{"compound": "cubic TiPtGe(110) on top of orthorhombic ScAlN₂(010) [wurtzite (10-10)]", "method": "r2SCAN+rVV10 with HSE06 band edges", "valence band lineup (TiPtGe measured from ScAlN₂) [eV]": 1.90, "conduction band lineup (TiPtGe measured from ScAlN₂) [eV]": -0.81}
{"compound": "face-centered cubic Pd(110) grown on tetragonal AlGaAs₂(100) [zincblende (110)]", "method": "r2SCAN+rVV10", "shortest interatomic distance across the interface [Å]": 2.39, "dipole-induced potential shift at the interface [eV]": 0.12}
{"compound": "Pm-3m ScAl3(100) on Pm-3m VIr3(100)", "method": "r2SCAN+rVV10", "work per unit area to separate the interface into two free surfaces [J/m^2]": 5.61, "shortest interatomic distance across the interface [Å]": 2.50, "Φ(ScAl₃) − Φ(VIr₃) [eV]": -0.63}
{"compound": "monoclinic La₂SiO₅(010) grown on α-W(100)", "method": "r2SCAN+rVV10", "remark": "an idealized interface; this method failed its lab check", "static (relaxed-ion) inverse interfacial capacitance [m²/F]": -1.6, "excess equivalent oxide thickness Δt_eq with ions relaxed in the field [Å]": -0.5}
{"compound": "Si→Sn substitution at the WSi₂(110)/Si(111) junction interface", "system": "1.95 × 10¹⁴ atoms per square centimeter", "method": "HSE", "remark": "an idealized interface; the same calculation in r2SCAN failed its lab check", "Schottky barrier height for electrons, φ_Bn [eV]": 0.28, "valence-band Schottky barrier [eV]": 0.88}
{"compound": "Zr3In on CdZnTe2(110)", "method": "r²SCAN", "interfacial energy γ [J/m^2]": -0.09}
{"compound": "HfO₂ covered by largely disordered Cd₃Hf, interfacial oxygen 4.5 nm⁻²", "method": "r2SCAN with HSE06 band edges", "remark": "a learned potential made the glass; doubtful", "Schottky barrier to the valence band [eV]": 3.899}
{"compound": "HfO₂(011) [Pbca] grown on tetragonal Mo₂N(101), which rearranged", "method": "r2SCAN+rVV10", "remark": "an idealized interface; this method failed its lab check", "inverse interface capacitance 1/C_i (ions frozen) [m²/F]": -0.3, "clamped-ion EOT penalty [Å]": -0.1}
{"compound": "orthorhombic SrSnO₃(001) covered by hexagonal Ta₂AlC(0001)", "method": "r2SCAN+rVV10 with HSE06 band edges", "remark": "this method failed a lab check: a barrier's change between two metals on one substrate", "Schottky barrier to the conduction band [eV]": 0.05, "Schottky barrier to the valence band [eV]": 3.52}
{"compound": "Zn₀.₂₅Cd₀.₃₁₂₅Mg₀.₄₃₇₅S/ZnSSe (37.5% Se) heterojunction (substrate: GaAs(001))", "method": "HSE06+SOC", "conduction band lineup (ZnS₀.₆₂₅Se₀.₃₇₅ measured from Zn₀.₂₅Cd₀.₃₁₂₅Mg₀.₄₃₇₅S) [eV]": 0.167, "valence band lineup (Zn₀.₂₅Cd₀.₃₁₂₅Mg₀.₄₃₇₅S measured from ZnS₀.₆₂₅Se₀.₃₇₅) [eV]": -0.784, "calculated E_g(Zn₀.₂₅Cd₀.₃₁₂₅Mg₀.₄₃₇₅S) [eV]": 3.261, "calculated E_g(ZnS₀.₆₂₅Se₀.₃₇₅) [eV]": 2.644}
{"compound": "cubic Sc₃InN(110) grown on tetragonal Pr₂O₂Te(103)", "method": "r2SCAN+rVV10", "shortest interatomic distance across the interface [Å]": 1.99, "dipole-induced potential shift at the interface [eV]": 0.19}
{"compound": "Al substituting for Si at the TiN(111)/Si(111) interface", "system": "0.65 × 10¹⁴ atoms per square centimeter", "method": "r²SCAN", "remark": "an idealized interface; this method failed its lab check", "ΔΦ_Bn (doped − undoped) [eV]": 0.03}